First-principles data

When unstrained ZnSe (zincblende, F-43m) is measured, the band gap is 2.7 eV (298 K). GW (G0W0 from PBE) predicts that zinc-blende ZnSe [F-43m] (+2% uniaxial strain along [001]) has a computed band gap E$_{g}$ of 2.3 eV.

GW (G0W0 from PBE) gives antifluorite dipotassium telluride a computed band gap E$_{g}$ of 3.8 eV.

As measured, unstrained Mg2SiO4 (forsterite, Pnma) has an optical gap of 7.5 eV (single crystal, onset of absorption, possibly excitonic, band gap may be higher, optical transmission). HSE06@PBE predicts that spinel dimagnesium silicate (-0.8% (001) biaxial strain) has a computed band gap E$_{g}$ of 7.0 eV.

HSE06@PBE gives ordered Mg$_{0.5}$Zn$_{0.5}$Se [R$\bar{3}$m, #166] (strained +1.12% in shear between [11$\bar{2}$0] and [0001]) a computed band gap E$_{g}$ of 1.1 eV.